Computed values

At the DFT (r2SCAN) level, As on In's site near the interface of HfO2 on In-terminated InAs(001) (0.9 Å into the InAs from interface 2, the lower cation-terminated (001) face of InAs against HfO2, at a site bonded to 2 As + 2 O) (remark: one site in one model; shallow levels aren't counted) shows a sole stable charge state within the InAs band gap of 2 e.